gas-phase reaction In(Me-amd)3 → In(Me-amd)2 + Me-amd, Me-amd: N,N'-dimethylacetamidinato / a collision-limit estimate on PBE0-D3(BJ) (remark: not checked against measurements) / log10 of an upper bound on the high-pressure rate constant in s⁻¹ (200 °C) -13.3 / log10 of an upper bound on the high-pressure rate constant in s⁻¹ (300 °C) -7.3 / log10 of an upper bound on the high-pressure rate constant in s⁻¹ (400 °C) -3.1
gas-phase reaction NbCl5(AsH3) → NbCl5 + AsH3 / a collision-limit estimate on ωB97M(2)//PBE0-D3(BJ) (remark: not checked against measurements) / log10 of an upper bound on the high-pressure rate constant in s⁻¹ (200 °C) 11.9 / log10 of an upper bound on the high-pressure rate constant in s⁻¹ (300 °C) 12.8
gas-phase reaction AlMeCl2(PMe3) → AlMeCl2 + PMe3 / a collision-limit estimate on r2SCAN-D4//PBE0-D3(BJ) (remark: not checked against measurements) / log10 of an upper bound on the high-pressure rate constant in s⁻¹ (200 °C) 4.2 / log10 of an upper bound on the high-pressure rate constant in s⁻¹ (300 °C) 6.7 / log10 of an upper bound on the high-pressure rate constant in s⁻¹ (400 °C) 8.5
gas-phase reaction Hf(NEt2)(OMe)3 → Hf(OMe)3 + NEt2 / a collision-limit estimate on ωB97M-V//PBE0-D3(BJ) (remark: not checked against measurements) / log10 of an upper bound on the high-pressure rate constant in s⁻¹ (200 °C) -21.0 / log10 of an upper bound on the high-pressure rate constant in s⁻¹ (300 °C) -13.8 / log10 of an upper bound on the high-pressure rate constant in s⁻¹ (400 °C) -8.7
gas-phase reaction Y(SiH3)Cl2 → YCl2 + SiH3 / a collision-limit estimate on ωB97M(2)//PBE0-D3(BJ) (remark: not checked against measurements) / log10 of an upper bound on the high-pressure rate constant in s⁻¹ (400 °C) -0.6
gas-phase reaction InCl2(Me-amd) → InCl2 + Me-amd, Me-amd: N,N'-dimethylacetamidinato / a collision-limit estimate on r2SCAN-D4//PBE0-D3(BJ) (remark: not checked against measurements) / log10 of an upper bound on the high-pressure rate constant in s⁻¹ (200 °C) -14.8 / log10 of an upper bound on the high-pressure rate constant in s⁻¹ (300 °C) -8.7 / log10 of an upper bound on the high-pressure rate constant in s⁻¹ (400 °C) -4.4
gas-phase reaction [Hf(SiH3)4]2 → 2 Hf(SiH3)4 / a collision-limit estimate on ωB97M-V//PBE0-D3(BJ) (remark: not checked against measurements) / log10 of an upper bound on the high-pressure rate constant in s⁻¹ (200 °C) -23.4 / log10 of an upper bound on the high-pressure rate constant in s⁻¹ (300 °C) -15.0 / log10 of an upper bound on the high-pressure rate constant in s⁻¹ (400 °C) -9.2
gas-phase reaction V(NtBu)(OMe)3 → V(NtBu)(OMe)2 + OMe / a collision-limit estimate on PBE0-D3(BJ) (remark: not checked against measurements) / log10 of an upper bound on the high-pressure rate constant in s⁻¹ (200 °C) -16.4 / log10 of an upper bound on the high-pressure rate constant in s⁻¹ (300 °C) -10.0 / log10 of an upper bound on the high-pressure rate constant in s⁻¹ (400 °C) -5.6
the gas-phase reaction Mo(MeCp)(CO)2(NO) → Mo(CO)2(NO) + MeCp / a collision-limit estimate on CCSD(T)//PBE0-D3(BJ) (remark: not checked against measurements; a large T1 diagnostic; the program warned about an electronic state) / log10 of an upper bound on the high-pressure rate constant in s⁻¹ (200 °C) -35.7 / log10 of an upper bound on the high-pressure rate constant in s⁻¹ (300 °C) -25.8 / log10 of an upper bound on the high-pressure rate constant in s⁻¹ (400 °C) -18.8
gas-phase reaction InCl3(py) → InCl3 + pyridine, py: pyridine / a collision-limit estimate on ωB97M(2)//PBE0-D3(BJ) (remark: not checked against measurements) / log10 of an upper bound on the high-pressure rate constant in s⁻¹ (200 °C) 2.7
gas-phase reaction GaMe2(CF3) → GaMe2 + CF3 / a collision-limit estimate on PBE0-D3(BJ) (remark: not checked against measurements) / log10 of an upper bound on the high-pressure rate constant in s⁻¹ (200 °C) -14.8 / log10 of an upper bound on the high-pressure rate constant in s⁻¹ (300 °C) -9.0 / log10 of an upper bound on the high-pressure rate constant in s⁻¹ (400 °C) -4.9
the gas-phase reaction W(PF3)5 → W(PF3)4 + PF3 / a collision-limit estimate on ωB97M-V//PBE0-D3(BJ) (remark: not checked against measurements) / log10 of an upper bound on the high-pressure rate constant in s⁻¹ (200 °C) -1.8 / log10 of an upper bound on the high-pressure rate constant in s⁻¹ (300 °C) 1.8 / log10 of an upper bound on the high-pressure rate constant in s⁻¹ (400 °C) 4.4
gas-phase reaction Os(CO)4 → Os(CO)3 + CO / a collision-limit estimate on CCSD(T)//PBE0-D3(BJ) (remark: not checked against measurements) / log10 of an upper bound on the high-pressure rate constant in s⁻¹ (200 °C) -3.0 / log10 of an upper bound on the high-pressure rate constant in s⁻¹ (300 °C) 0.7 / log10 of an upper bound on the high-pressure rate constant in s⁻¹ (400 °C) 3.4
gas-phase reaction HfI(OMe)3 → Hf(OMe)3 + I / a collision-limit estimate on ωB97M-V//PBE0-D3(BJ) (remark: not checked against measurements) / log10 of an upper bound on the high-pressure rate constant in s⁻¹ (200 °C) -22.8 / log10 of an upper bound on the high-pressure rate constant in s⁻¹ (300 °C) -15.7 / log10 of an upper bound on the high-pressure rate constant in s⁻¹ (400 °C) -10.7
gas-phase reaction Ca(OMe)2 → Ca(OMe) + OMe / a collision-limit estimate on ωB97M-V//PBE0-D3(BJ) (remark: not checked against measurements) / log10 of an upper bound on the high-pressure rate constant in s⁻¹ (200 °C) -27.0 / log10 of an upper bound on the high-pressure rate constant in s⁻¹ (300 °C) -19.3 / log10 of an upper bound on the high-pressure rate constant in s⁻¹ (400 °C) -13.9
gas-phase reaction AlMeCl2(py) → AlMeCl2 + pyridine, py: pyridine / a collision-limit estimate on ωB97M-V//PBE0-D3(BJ) (remark: not checked against measurements) / log10 of an upper bound on the high-pressure rate constant in s⁻¹ (200 °C) 2.9 / log10 of an upper bound on the high-pressure rate constant in s⁻¹ (300 °C) 5.7 / log10 of an upper bound on the high-pressure rate constant in s⁻¹ (400 °C) 7.7
gas-phase reaction [Cd(OMe)2]2 → 2 Cd(OMe)2 / a collision-limit estimate on PBE0-D3(BJ) (remark: not checked against measurements) / log10 of an upper bound on the high-pressure rate constant in s⁻¹ (200 °C) 2.8
gas-phase reaction TiBr(OMe)3 → TiBr(OMe)2 + OMe / a collision-limit estimate on CCSD(T)//PBE0-D3(BJ) (remark: not checked against measurements) / log10 of an upper bound on the high-pressure rate constant in s⁻¹ (200 °C) -24.8 / log10 of an upper bound on the high-pressure rate constant in s⁻¹ (300 °C) -17.1 / log10 of an upper bound on the high-pressure rate constant in s⁻¹ (400 °C) -11.6
gas-phase reaction MnCp(CO)2(CNMe) → MnCp(CO)(CNMe) + CO, CNMe: methyl isocyanide / a collision-limit estimate on PBE0-D3(BJ) (remark: not checked against measurements) / log10 of an upper bound on the high-pressure rate constant in s⁻¹ (200 °C) -1.5 / log10 of an upper bound on the high-pressure rate constant in s⁻¹ (300 °C) 2.1
gas-phase reaction Os(CO)5 → Os(CO)4 + CO / a collision-limit estimate on CCSD(T)//PBE0-D3(BJ) (remark: not checked against measurements) / log10 of an upper bound on the high-pressure rate constant in s⁻¹ (200 °C) 1.7 / log10 of an upper bound on the high-pressure rate constant in s⁻¹ (300 °C) 4.6 / log10 of an upper bound on the high-pressure rate constant in s⁻¹ (400 °C) 6.6
gas-phase reaction Ti(iPr)(OMe)3 → Ti(OMe)3 + iPr / a collision-limit estimate on ωB97M-V//PBE0-D3(BJ) (remark: not checked against measurements) / log10 of an upper bound on the high-pressure rate constant in s⁻¹ (200 °C) -1.6 / log10 of an upper bound on the high-pressure rate constant in s⁻¹ (300 °C) 2.2 / log10 of an upper bound on the high-pressure rate constant in s⁻¹ (400 °C) 4.9
gas-phase reaction ZnMe(OEt) → Zn(OEt) + Me / a collision-limit estimate on r2SCAN-D4//PBE0-D3(BJ) (remark: not checked against measurements) / log10 of an upper bound on the high-pressure rate constant in s⁻¹ (400 °C) -4.8
gas-phase reaction Ni(Me-amd)2 → Ni(Me-amd) + Me-amd, Me-amd: N,N'-dimethylacetamidinato / a collision-limit estimate on CCSD(T)//PBE0-D3(BJ) (remark: not checked against measurements; the program warned about an electronic state) / log10 of an upper bound on the high-pressure rate constant in s⁻¹ (200 °C) -22.3 / log10 of an upper bound on the high-pressure rate constant in s⁻¹ (300 °C) -14.8 / log10 of an upper bound on the high-pressure rate constant in s⁻¹ (400 °C) -9.4
the gas-phase reaction Sn(NMe2)(OH)3 → Sn(NMe2)(OH)2 + OH / a collision-limit estimate on CCSD(T)//PBE0-D3(BJ) (remark: not checked against measurements; the program warned about an electronic state) / log10 of an upper bound on the high-pressure rate constant in s⁻¹ (200 °C) -22.1 / log10 of an upper bound on the high-pressure rate constant in s⁻¹ (300 °C) -15.1 / log10 of an upper bound on the high-pressure rate constant in s⁻¹ (400 °C) -10.2
gas-phase reaction La(C5Me5)3 → La(C5Me5)2 + C5Me5 / a collision-limit estimate on ωB97M-V//PBE0-D3(BJ) (remark: not checked against measurements; the functionals disagree widely) / log10 of an upper bound on the high-pressure rate constant in s⁻¹ (200 °C) -11.5 / log10 of an upper bound on the high-pressure rate constant in s⁻¹ (300 °C) -5.5 / log10 of an upper bound on the high-pressure rate constant in s⁻¹ (400 °C) -1.3
the gas-phase reaction Al(SiH3)Cl2 → Al(SiH3)Cl + Cl / a collision-limit estimate on r2SCAN-D4//PBE0-D3(BJ) (remark: not checked against measurements) / log10 of an upper bound on the high-pressure rate constant in s⁻¹ (200 °C) -35.7 / log10 of an upper bound on the high-pressure rate constant in s⁻¹ (300 °C) -26.5 / log10 of an upper bound on the high-pressure rate constant in s⁻¹ (400 °C) -20.0
gas-phase reaction Ir(C5Me5)(CO)2 → Ir(CO)2 + C5Me5 / a collision-limit estimate on ωB97M(2)//PBE0-D3(BJ) (remark: not checked against measurements; far from the other functionals; spin-orbit coupling is treated only roughly) / log10 of an upper bound on the high-pressure rate constant in s⁻¹ (200 °C) -28.4 / log10 of an upper bound on the high-pressure rate constant in s⁻¹ (300 °C) -20.2 / log10 of an upper bound on the high-pressure rate constant in s⁻¹ (400 °C) -14.4
gas-phase reaction TaCl5(PH3) → TaCl5 + PH3 / a collision-limit estimate on PBE0-D3(BJ) (remark: not checked against measurements) / log10 of an upper bound on the high-pressure rate constant in s⁻¹ (200 °C) 9.7 / log10 of an upper bound on the high-pressure rate constant in s⁻¹ (300 °C) 10.9 / log10 of an upper bound on the high-pressure rate constant in s⁻¹ (400 °C) 11.8